Computed values

rev-vdW-DF2 predicts that the reaction Rh(acac)(cod)* + O* → Rh(cyclo[CH2CH2CHCHCH2CHCHCH])(acac)* + OH* on Rh(111) precovered with 7.6 O per nm² (1.57 nm² cell, acac: acetylacetonate, cod: 1,5-cyclooctadiene) (remark: this method missed its lab check on clean surfaces' barriers; the layer rearranges into a higher form than its reference, and a lower one may exist; the layer has a lower arrangement that the search missed; the search may have missed a lower arrangement of the layer) has a transition-state energy relative to the separately adsorbed reactants of 1.82 eV.
r2SCAN+rVV10//rev-vdW-DF2 predicts that the reaction Ir(MeCp)(cod)* + O* → Ir(cyclo[CCH2CH2CHCHCH2CH2CH])(MeCp)* + OH* on Ir(111) precovered with 5.0 O per nm² (1.61 nm² cell, cod: 1,5-cyclooctadiene) (remark: the same calculation in rev-vdW-DF2 missed its lab check on clean surfaces' barriers) has a transition-state energy relative to the separately adsorbed reactants of 1.02 eV.